Calculated properties

## MoHO<sub>2</sub>Cl* → MoO<sub>2</sub>Cl* + H* on Mo(110)
harmonic transition-state theory on r2SCAN+rVV10//rev-vdW-DF2 results
remark: the same calculation in rev-vdW-DF2 missed its lab check on barriers; the barrier may be too low, as DFT didn't follow the whole path
log10 of the forward rate constant in s⁻¹ (200 °C): 8.4
log10 of the forward rate constant in s⁻¹ (300 °C): 9.2
log10 of the forward rate constant in s⁻¹ (400 °C): 9.7
log10 of the backward rate constant in s⁻¹ (300 °C, per site at unit coverages): 7.1

## the reaction MoO(OH)* → MoO2* + H* on Si-terminated tetragonal MoSi2(112)
harmonic transition-state theory on optB88-vdW//rev-vdW-DF2 results
remark: the same calculation in rev-vdW-DF2 missed its lab check on barriers
log10 of the forward rate constant in s⁻¹ (200 °C): 4.2
log10 of the forward rate constant in s⁻¹ (300 °C): 5.6
log10 of the forward rate constant in s⁻¹ (400 °C): 6.6
log10 of the backward rate constant in s⁻¹ (300 °C, per site at unit coverages): -0.5

## bond scission in CH<sub>2</sub>C(C)CH* to give CH<sub>2</sub>CC* and CH* on Ru(0001) with a pre-existing CN adlayer of density 3.9 nm⁻², in-plane cell area 1.02 nm²
harmonic transition-state theory on RPBE//rev-vdW-DF2 results
log10 of the forward rate constant in s⁻¹ (200 °C): 8.3
log10 of the forward rate constant in s⁻¹ (300 °C): 9.2
log10 of the forward rate constant in s⁻¹ (400 °C): 9.9

## the reaction CH3CH(CH3)NCH* → CH3C(CH3)NCH* + H* on Si-terminated CoSi2(111)
harmonic transition-state theory on optB88-vdW//rev-vdW-DF2 results
remark: the same calculation in rev-vdW-DF2 missed its lab check on barriers
log10 of the forward rate constant in s⁻¹ (200 °C): 2.7
log10 of the forward rate constant in s⁻¹ (300 °C): 4.4
log10 of the forward rate constant in s⁻¹ (400 °C): 5.7
log10 of the backward rate constant in s⁻¹ (300 °C, per site at unit coverages): 6.2